compound, symmetry, case, theory, remark, "migration barrier for O by vacancies in all three directions, by HSE06 [eV]"
Ca2Ta2O7, #227, "ion: O, by: vacancy, directions: 3", "HSE06 (on a learned potential's structures, which DFT didn't relax again where its forces were small, with any size correction from that potential's own relaxations, and in HSE06's lattice)", -, 3.02
La7MgMn4Fe3O24, #146, "ion: O, by: vacancy, directions: 3", "HSE06 (on a learned potential's structures, which DFT didn't relax again where its forces were small, with any size correction from that potential's own relaxations, and in HSE06's lattice)", here with no correction for the supercell's size, 0.70
rhombohedral LaAlO3, -, "ion: O, by: vacancy, directions: 3", "HSE06 (on a learned potential's structures, which DFT didn't relax again where its forces were small, with any size correction from that potential's own relaxations, and in HSE06's lattice)", here with no correction for the supercell's size, 0.65
A-La2O3, -, "ion: O, by: vacancy, directions: 3", "a search for hops corrected in HSE06 (with a learned potential, which alone relaxed some or all structures)", here with no correction for the supercell's size, 0.83
Lu2UHfO8, #82, "ion: O, by: vacancy, directions: 3", "HSE06 (on a learned potential's structures, which DFT didn't relax again where its forces were small, with any size correction from that potential's own relaxations, and in HSE06's lattice)", here with no correction for the supercell's size, 0.60
RbNiO2, I-42d, "ion: O, by: vacancy, directions: 3", "a search for hops corrected in HSE06 (with a learned potential, which alone relaxed some or all structures)", -, 0.80
rhombohedral BiAlO3, #161, "ion: O, by: vacancy, directions: 3", "a search for hops corrected in HSE06 (with a learned potential, which alone relaxed some or all structures)", here with no correction for the supercell's size, 0.29
pyrochlore Y2Ti2O7, -, "ion: O, by: vacancy, directions: 3", "a search for hops corrected in HSE06 (with a learned potential, which alone relaxed some or all structures)", -, 0.20
La3Ga2CrO9, C2, "ion: O, by: vacancy, directions: 3", "a search for hops corrected in HSE06 (with a learned potential, which alone relaxed some or all structures)", here with no correction for the supercell's size, 0.49